Computed values

When Ba3Ti3O6(BO3)2 (space group P31m) is calculated with HSE06 hybrid DFT, the theoretical smallest direct gap is 4.58 eV and the bandgap calculated with spin–orbit coupling (SOC) is 4.14 eV.
When calcium magnesium silicide (Ca3Mg6Si5) (space group P6_3/m) is calculated with HSE06 hybrid DFT, the theoretical smallest direct gap is 0.75 eV.
We ran HSEsol on HgBe4Te5 (space group I-4) and found that its theoretical smallest direct gap is 2.96 eV, its bandgap calculated with spin–orbit coupling (SOC) is 2.18 eV, its ρ is 6.09 g/cm³ and its energy above the lowest-energy combination of other phases is 21 meV/atom.
We ran HSE06 hybrid DFT on TiGe3O8 (space group Pmmm) and found that its theoretical smallest direct gap is 3.14 eV, its bandgap calculated with spin–orbit coupling (SOC) is 3.14 eV, its ρ is 5.70 g/cm³ and its energy above the lowest-energy combination of other phases is 17 meV/atom.
When Cu2SbI2 (space group R3m) is calculated with HSE06+D3, the theoretical smallest direct gap is 1.98 eV, the ρ is 6.01 g/cm³ and the energy above the lowest-energy combination of other phases is 56 meV/atom.
We ran HSE06 hybrid DFT on magnesium antimonide (MgSb2) (space group P2_1/c) and found that its theoretical smallest direct gap is 0.98 eV.
We ran r2SCAN+U on Ba7Ni2O9 (space group Fm-3m) and found that its theoretical smallest direct gap is 2.37 eV.
We ran HSE06 hybrid DFT on gallium sulfide (Ga2S3) (space group R-3m) and found that its theoretical smallest direct gap is 1.37 eV and its bandgap calculated with spin–orbit coupling (SOC) is 0.88 eV. Experiment gives Ga2S3 (Cc) a band gap of 3.2 eV. Experiment gives Ga2S3 (α, monoclinic, Cc) an optical gap of 3.44 eV.
When AgAlSi2As4 (space group I-42m) is calculated with HSE06 hybrid DFT, the theoretical smallest direct gap is 0.58 eV.
We ran r2SCAN meta-GGA on SbB3O6 (space group C2) and found that its theoretical smallest direct gap is 4.97 eV.
We ran HSE06 hybrid DFT on GeSiAs2 (space group R3m) and found that its theoretical smallest direct gap is 1.50 eV.
We ran HSE06 hybrid DFT on ThZrGe2NbN7 (space group Cmm2) and found that its theoretical smallest direct gap is 3.27 eV, its bandgap calculated with spin–orbit coupling (SOC) is 3.13 eV, its ρ is 6.66 g/cm³ and its energy above the lowest-energy combination of other phases is 176 meV/atom.